Calculated properties

## Eu1 S6 Ta2 [P-3]
r2SCAN meta-GGA results
average volume per atom: 24.2 Å^3/atom

## olivine LiMnPO4
r2SCAN+U results
formation energy from the elements: -2.53 eV/atom